Computed values

MgSn4ZnO6, sheet by LDA (remark: doubtful) → conduction band minimum below the vacuum level 2.5 eV
K2PbSn2Se4 in C2/m, (010) surface, 4.2 Å film by HISS+SOC → conduction band minimum below the vacuum level 3.5 eV
TaGaOCl₄, Br dopant on a Cl site (BrCl) in a sheet, 1 out of 16 by LDA → conduction band minimum below the vacuum level 5.3 eV
ordered InP<sub>0.4</sub>As<sub>0.6</sub> in I-4m2, #119, (100) face, 4.2 Å thick film by r2SCAN → conduction band minimum below the vacuum level 3.5 eV